According to SG4, Mg3Rh2PdIn3 (space group P-62m, hexagonal) has an electronic density of states near the Fermi level (within about 0.4 eV) of 0.442 states/eV per atom. According to AM05, a neutral N vacancy in Ta4Al2CN (space group P-3m1, trigonal) (32-atom cell) has an electronic density of states near the Fermi level (within about 0.4 eV) of 0.373 states/eV per atom. At the DFT (PBEsol) level, a neutral Ta-on-Mo antisite (next to 8 Mo) in Ta3Mo5 (space group P4/mmm) (32-atom cell) shows an electronic density of states near the Fermi level (within about 0.4 eV) of 0.590 states/eV per atom. At the HSE06 hybrid DFT level, Ti at the Sc position (next to 2 Hf, 9 Sc and 1 Zr) in Sc8Hf2Zr (space group P-1, triclinic) (1 in 24) shows an electronic density of states near the Fermi level (within about 0.4 eV) of 1.064 states/eV per atom. At the r2SCAN meta-GGA level, Zn at the Al position (13-fold site) in Zr5Al4 (space group P63/mcm, hexagonal) (1 in 16) shows an electronic density of states near the Fermi level (within about 0.4 eV) of 0.786 states/eV per atom. At the rMS-RPBEl level, Co3Si (space group P63/mmc) shows an electronic density of states near the Fermi level (within about 0.4 eV) of 0.945 states/eV per atom. At the HSE06 hybrid DFT level, a neutral Cu vacancy (site 1 of 3) in Y2AuCu4Ga3 (space group P-4m2, tetragonal) (30-atom cell) shows an electronic density of states near the Fermi level (within about 0.4 eV) of 0.449 states/eV per atom. According to vdW-DF2, Mn4Co5Ni (space group P4/mmm, tetragonal) has an electronic density of states near the Fermi level (within about 0.4 eV) of 1.152 states/eV per atom, a near-E_F spin polarization of 5.07 % and a largest on-site spin moment of 3.039 μ_B. At the r2SCAN+SOC level, a neutral Nb vacancy (14-fold site) in TaNb2W2Mo (space group Amm2, orthorhombic) (24-atom cell) shows an electronic density of states near the Fermi level (within about 0.4 eV) of 0.746 states/eV per atom. According to rVV10, V6IrGa (space group Pm-3, cubic) has an electronic density of states near the Fermi level (within about 0.4 eV) of 1.008 states/eV per atom. At the HSEsol level, Ru at the vanadium position in A15 V3Pt (1 in 24) shows an electronic density of states near the Fermi level (within about 0.4 eV) of 0.752 states/eV per atom. At the r2SCAN+SOC level, a neutral W vacancy (next to 4 Ta, 3 Ti and 1 W) in TiTaW2 (space group P-3m1) (36-atom cell) shows an electronic density of states near the Fermi level (within about 0.4 eV) of 1.024 states/eV per atom. According to PBEsol+D3(BJ), neutral Cu in an interstitial position in In3As2Sb (space group P-3m1, trigonal) (24-atom cell) has an electronic density of states near the Fermi level (within about 0.4 eV) of 0.444 states/eV per atom. According to DFT-LDA, Ba3Ga4Si2 (space group C2/m, monoclinic) has an electronic density of states near the Fermi level (within about 0.4 eV) of 0.508 states/eV per atom. At the DFT (PBEsol) level, Hf4In2BN (space group P-3m1, trigonal) shows an electronic density of states near the Fermi level (within about 0.4 eV) of 0.394 states/eV per atom. According to DFT (PBEsol), a neutral Fe-on-Zr antisite in ZrFe (space group Pm-3m) (32-atom cell) has an electronic density of states near the Fermi level (within about 0.4 eV) of 0.671 states/eV per atom, a near-E_F spin polarization of 8.67 %, a total magnetic moment per cell of 5.928 μ_B and a largest on-site spin moment of 2.954 μ_B.